Computed values

Task: estimate the optB86b-vdW result for the (110) surface of Mo (Im-3m) (6.7 Å film).
Answer: DOS within ~0.2 eV of EF 1.013 states/eV per atom

Q: What does AM05 give for rutile VO2 (P4_2/mnm)?
A: The DOS within ~0.2 eV of EF is 0.525 states/eV per atom, the spin polarization near the Fermi level is 77.12 % and the largest local spin magnetic moment μ_spin is 1.000 μ_B.

Q: What does DFT-LDA give for a 2D sheet of tetragonal Fe2SSe (P4mm) (1 layer) (remark: doubtful)?
A: The DOS within ~0.2 eV of EF is 0.607 states/eV per atom.

Q: What does DFT-LDA give for monoclinic NbWTe4 (Cm)?
A: The DOS within ~0.2 eV of EF is 0.530 states/eV per atom.

Q: What does DFT (PBE) give for hexagonal MoPH (P-6m2)?
A: The DOS within ~0.2 eV of EF is 0.313 states/eV per atom.

Q: What does DFT (PBEsol) give for the (311) surface of V (Im-3m) (4.1 Å film)?
A: The DOS within ~0.2 eV of EF is 1.469 states/eV per atom.

Task: estimate the LDA (VWN) result for a sheet of 3R-NbS2 (R3m) (3 layers).
Answer: DOS within ~0.2 eV of EF 0.847 states/eV per atom

Q: What does DFT-LDA give for α-SnO (P4/nmm)?
A: The DOS within ~0.2 eV of EF is 0.054 states/eV per atom.